formula	case	method	remark	result
pristine (-111) facet of m-HfO2	surface Hf atom (bonded to 6 O, and to N of the adsorbate; 0.8 Å below the adsorbate-free surface's top heavy atom) beside intact adsorbed SiMe2(NMe2)2, coverage 0.76 × 10¹⁴ cm⁻²	r2SCAN+rVV10	at best metastable, as a reacted form is lower	shortest bond length Hf-O 1.99 Å; longest bond length Hf-O 2.28 Å; bond length Hf-N (to the adsorbate) 2.56 Å
Mo(110)-(2×1) with 0.5 ML of O in threefold hollow sites	Hf atom (bonded to 4 O, and to 2 O of the surface) of intact adsorbed Hf(OMe)4, coverage 0.89 × 10¹⁴ cm⁻²	r2SCAN+rVV10	-	shortest bond length Hf-O 1.91 Å; longest bond length Hf-O 2.21 Å; shortest bond length Hf-O (to the surface) 2.20 Å; longest bond length Hf-O (to the surface) 2.23 Å; height above the adsorbate-free surface's top heavy atom 1.8 Å
α-cristobalite SiO2 (101) with silanol number αOH = 4.9 nm⁻² (single silanols)	Hf atom (in C8H21HfO4; bonded to 4 O, and to 2 O of the surface) of reacted Hf(OEt)4 (turned into C8H21HfO4 (with H from the slab, on O)), coverage 0.61 × 10¹⁴ cm⁻²	r2SCAN+rVV10	other products may be lower	shortest bond length Hf-O 1.92 Å; longest bond length Hf-O 2.27 Å; shortest bond length Hf-O (to the surface) 2.06 Å; longest bond length Hf-O (to the surface) 2.47 Å; height above the adsorbate-free surface's top heavy atom 1.4 Å
Si(100)-(2×1), with one OH and one H on each dimer, and every OH on the same side of the row	Hf atom (bonded to 4 O, and to O of the surface) of intact adsorbed Hf(OMe)4, coverage 0.85 per nm²	r2SCAN+rVV10	-	shortest bond length Hf-O 1.91 Å; longest bond length Hf-O 2.01 Å; bond length Hf-O (to the surface) 2.25 Å; height above the adsorbate-free surface's top heavy atom 2.0 Å